Computed values

Task: estimate the DFT-HSE06 result for V_O + 2 H near the a-HfO₂/a-SiO₂ interface (d_int = 5.5 Å (in a-HfO₂, from interface #1)) (remark: one site in one model; not checked against measurements).
Answer: Eb relative to 2 free H atoms (positive if bound), at fixed charge q = +1 4.46 eV, Eb relative to 2 free H atoms (positive if bound), at fixed charge q = 0 6.34 eV and binding energy of 2 H relative to free atoms (positive = bound), with the Fermi level at the conduction band minimum of amorphous HfO₂ 6.34 eV